First-principles data

At the mTASK level, EuMoO4 (I41/a) shows a maximum local spin moment of 6.599 Bohr magnetons.
According to PET-MAD-S 1.6 (machine-learned potential), Ir substituting for Sn in D019 Ti3Sn (P63/mmc) (1 in 6) has a substitution energy of 0.19 eV.
At the SOGGA level, the (1 0 0) facet of tetragonal BaAu₂BiSb (No. 129) (thickness t = 7.4 Å) shows a work function φ of 3.90 eV.
According to HSEsol, the (10-10) facet of trigonal CrFe₃Sb₄ (No. 164) (thickness t = 3.4 Å) has a calculated electronic band gap of 0.00 eV.
At the PBEsol level, a tungsten dopant on a vanadium site (site 1 of 3) in trigonal TiTa₂V₃C₃ (No. 156) (sublattice concentration 1/12) shows a density of electronic states g(E) within roughly 0.4 eV on either side of the Fermi level of 0.632 states/eV per atom.
According to SCAN, a bromine dopant on a carbon site in cubic Sc₄C₃ (No. 220) (sublattice concentration 1/12) (remark: doubtful: a missing or small moment may come from starting with too little spin, or none) has a calculated widest DOS gap near the Fermi level EF of 0.565 eV.
At the MS1 level, NbMoNi14 (P4/mmm) shows a density of electronic states g(E) within roughly 0.4 eV on either side of the Fermi level of 0.759 states/eV per atom, a degree of spin polarisation around EF of -43.08 % and a maximum local spin moment of 1.051 Bohr magnetons.
According to PBEsol, rhombohedral ordered Mg₀.₄Cd₀.₆S (No. 166) has a volume of 18.8 Å³/atom.